wurtzite aluminium nitride in P6$_{3}$mc, Li replacing Al (Li$_\text{Al}$), spin magnetic moments of 2 and 1 μB in charge states 0 and -1, respectively by HISS (remark: from an extrapolated curve; such barriers missed their lab check, and real ones can be far lower) => E$_{b}$,p (classical, CC diagram, q = -1 before capture) 0.13 eV
3C-SiC in F-43m, Sc on Si's site, 3C polytype, charge 0, spin 1/2, about C3v symmetry, nucleus: Si with 4 C at 1.87 to 1.88 Å, 1.87 Å from the atom with the most spin, mean of 3 alike by hybrid DFT (HSE06) (remark: the isotropic part lacks core polarization) => ²⁹Si HFC A$_{xx}$ (principal value of smallest magnitude) 25.3 MHz, median-magnitude eigenvalue of A(²⁹Si) 26.9 MHz, ²⁹Si A-tensor eigenvalue of greatest magnitude 28.6 MHz
alpha-aluminum(III) oxide, interstitial W (W$_\text{i}$), spin magnetic moments of 0 and 1 μB in charge states +6 and +5, respectively, metastable in charge state +5 by HISS (remark: the same atoms are lower as another defect; one charge is never the lowest (negative U); an unsure charge correction; such values missed their lab check) => E$_{em}$ for electron capture at q = +6 (vertical, if radiative) 7.55 eV, vertical photoionisation energy for hole release from charge state +6 1.90 eV
InGaZnO$_{4}$ (indium gallium zinc oxide) in P2/m, F–F complex (F$_\text{O}$–F$_\text{i}$), cation-ordered structure, O site coordinated by 2 Ga + 2 Zn, average distance 1.99 Å, total magnetic moment 2 μB for q = +2 and 1 μB for q = +1, metastable configuration for q = +1 by hybrid DFT (HSE06) (remark: such energies were too low in their lab check) => E$_{em}$ for electron capture at q = +2 (vertical, if radiative) 1.66 eV, vertical photoionisation energy for hole release from charge state +2 1.36 eV
Zn interstitial in a-ZrB$_{2}$, relaxed from the largest voids, site-averaged by PBEsol on r2SCAN geometries (remark: not checked against measurements; a learned potential made the glass) => solution energy with bulk zinc as the reference state 0.42 eV
Gd-doped polar orthorhombic Hf$_{0.75}$Zr$_{0.25}$O$_{2}$ (Pca2₁) with Gd on 6.25% of cation sites and charge-compensating vacancies on 1.56% of O sites, fully relaxed, single Hf$_{23}$Zr$_{7}$Gd$_{2}$O$_{63}$ SQS by DFT-PBEsol (remark: not checked against measurements) => unit-cell parameter a 5.253 Å, b-axis lattice constant 5.044 Å, lattice constant c 5.080 Å
a-InGaO (In:Ga = 3:1), O atom (bonded to 3 In and 1 Ga; 3.21 Å from the defect) at an O vacancy (charge +2; the missing O was bonded to 3 In; nearest metals In at 2.4 Å, In at 2.6 Å, In at 2.8 Å, In at 2.8 Å and Ga at 2.9 Å) by HSE06 on r2SCAN geometries (remark: such values missed their lab check; a learned potential made the glass) => ¹⁷O quadrupolar coupling constant C_Q -2.32 MHz
reconstructed amorphous SiO$_{2}$ with OH, plus 0.7 HF per nm², recoil ejection of Si(OH)2 from the surface, Si(OH)$_{2}$ given 16.64 eV along the outward surface normal as one unit, bound by 2 Si-O bonds, Si 2.52 Å beneath the top atom, 1.45 nm² cell, T = 0 K, one MD run, leaving fragment counted as the kicked atoms and any ligands that stayed on them, without those that detached by r2SCAN molecular dynamics (remark: a learned potential made the glass) => Δz(t = 7.54 fs) of the outgoing fragment 0.53 Å, Δz(t = 15.09 fs) of the outgoing fragment 1.00 Å, Δz(t = 24.29 fs) of the outgoing fragment 1.51 Å, Δz(t = 36.28 fs) of the outgoing fragment 2.04 Å, Δz(t = 48.28 fs) of the outgoing fragment 2.51 Å, Δz(t = 63.28 fs) of the outgoing fragment 3.01 Å
gaseous SO2Cl2, name: sulfuryl chloride by binary-encounter-Bethe (BEB) theory on G0W0 levels//ωB97X-D3(BJ) (remark: not checked against measurements) => ⟨σ$_{ion}$ v⟩ for Maxwellian electrons at kT_e = 2 eV 9.6e-17 m³/s, ⟨σ$_{ion}$ v⟩ for Maxwellian electrons at kT_e = 3 eV 1.2e-15 m³/s, ⟨σ$_{ion}$ v⟩ for Maxwellian electrons at kT_e = 5 eV 1e-14 m³/s, ⟨σ$_{ion}$ v⟩ for Maxwellian electrons at kT_e = 10 eV 6.5e-14 m³/s
α-phase AlF$_{3}$(11$\bar{2}$0), ligand transfer F* + HI → I* + HF, which hands I to a top Al atom (originally bonded to 5 F), 1.39 nm² surface cell by r2SCAN+rVV10 => I-Al separation at the saddle point (bond formed in the reaction) 2.70 Å, H-F separation at the saddle point (bond formed in the reaction) 1.20 Å, H-I separation at the saddle point (bond broken in the reaction) 1.91 Å, F-Al separation at the saddle point (bond broken in the reaction) 1.81 Å, lower bound on the imaginary frequency of the first-order saddle point 518 cm^-1
beta-gallium sesquioxide in C2/m, Li–Ti complex (Li$_\text{Ga}$–Ti$_\text{Ga}$), charge +2, spin 3/2, on the Ga site with 4 O at a mean 1.84 Å and the Ga site with 6 O at a mean 2.00 Å, about Cs symmetry, nucleus: Ti with 6 O at 1.88 to 2.13 Å, part of the defect, 3.65 Å from the atom with the most spin by PBEsol on HSE06 geometries (remark: not checked against measurements; the ground state is unsure; the sign means little, as η is near 1) => nuclear quadrupole coupling constant C$_{Q}$ of ⁴⁷Ti 29.3 MHz
Hf(CH$_{3}$O)$_{4}$···Cl pre-reaction complex for gas-phase abstraction leading to Hf(CH$_{3}$O)$_{3}$(HCHO) + HCl, spin-1/2 state by PW6B95-D3(BJ)//ωB97X-D3(BJ) (remark: not checked against measurements) => H$_{rel}$ (298 K, separated reactants as zero) -89.5 kJ mol⁻¹
ferroelectric orthorhombic hafnium(IV) oxide, Sr replacing Hf (Sr$_\text{Hf}$), spin magnetic moments of 2 and 1 μB in charge states +2 and +1, respectively, metastable in charge state +1 by DD-r2SCAN (remark: the same atoms are lower as another defect; such values missed their lab check) => E$_{em}$ for electron capture at q = +2 (vertical, if radiative) 4.40 eV, vertical photoionisation energy for hole release from charge state +2 2.48 eV
aqueous-phase acidic Si–Br hydrolysis with H$_{3}$O⁺ in a Si(SiH$_{3}$)$_{3}$–Br cluster representing silicon after halogen etching, with 4 extra explicit water molecules and 1 M etchant, via an associative route by r2SCAN-D4/SMD//B3LYP-D4 (remark: this method missed its lab check; no saddle was found, so a constrained structure stands in for it; probably too high, as the hydronium must stay beside the bond) => G$_{rel}$ of the 1st TS (forming Si–O bond, 25 °C, zero at separated reactants) 53.4 kJ mol⁻¹
SiH$_{3}$N(CH$_{3}$)$_{2}$(ads) → SiH$_{2}$N(CH$_{3}$)$_{2}$(ads) + H(ads) on Si-terminated PtSi(011), axes b < a < c, at an Si precoverage of 15.8 nm⁻², surface cell area 1.58 nm² by RPBE//rev-vdW-DF2 (remark: the surface itself rearranges; the search may have missed a lower arrangement of the layer) => reaction barrier measured from the adsorbed reactant 0.86 eV, transition-state level on the energy profile, with the gas-phase reactant as zero 0.95 eV
hexagonal GaN (P63mc) with In substituting for 2.78% of the Ga atoms (1.2×10²¹ cm⁻³), neutral dopants arranged periodically, fixed undoped r2SCAN cell, without spin-orbit interaction by TASK on r2SCAN geometries (remark: not checked against measurements) => cell volume times rms matrix element of the dopant potential between conduction states separated by 0.61 Å⁻¹ and lying 1.21 eV from the band edge 45 eV Å³